Simulation summary

* CoPt3Ni2 [P4/mmm, No. 123]: GGA-PBEsol lattice constant a 2.669 Å, lattice constant c 10.84 Å, density 16.39 g/cm³, mean distance to the nearest neighbour 2.606 Å, shortest distance between two atoms 2.604 Å
* stage-1 LiC6: GGA-PBEsol lattice constant a 4.313 Å, lattice constant c 3.648 Å, density 2.232 g/cm³, mean distance to the nearest neighbour 1.562 Å, shortest distance between two atoms 1.435 Å [measured: a = 4.305, c = 3.706 Å (first-stage graphite intercalation compound)]
* ruthenium monoaluminide [P4/mmm, No. 123], at a (001) biaxial strain of -2.4%: GGA-PBEsol lattice constant a 2.905 Å, lattice constant c 3.050 Å
* ordered SrHf0.5Ti0.5O3 [I4/m, No. 87], substitutional niobium on the titanium site, sublattice concentration 1/4: GGA-PBEsol lattice constant a 5.620 Å, lattice constant c 8.090 Å, mean distance from the doped site to its 6 nearest neighbours 1.985 Å, change in volume per atom 1.250 %
* W3S4Se2 [Cm], Cl substituting for S (site 1 of 4), 5% Cl: PBE+D3(BJ) lattice constant a 12.50 Å, lattice constant b 3.192 Å, lattice constant c 9.625 Å, mean distance from the doped site to its 3 nearest neighbours 2.480 Å, change in volume per atom -0.015 %
* SnZnSeTe [R3m, No. 160]: PBE+D3(BJ) lattice constant a 4.185 Å, lattice constant c 23.61 Å
* ZrSiC2 [Pmc21]: GGA-PBE lattice constant a 3.362 Å, lattice constant b 6.252 Å, lattice constant c 4.968 Å, density 4.559 g/cm³, mean distance to the nearest neighbour 1.962 Å, shortest distance between two atoms 1.868 Å
* KNbH3 [R-3m, No. 166], substitutional titanium on the niobium site, 1 in every 7, with -1% equibiaxial strain parallel to (111) in the ordered crystal's frame: GGA-PBE lattice constant a 5.578 Å, lattice constant c 6.927 Å, mean distance from the doped site to its 6 nearest neighbours 1.978 Å, change in volume per atom -0.099 %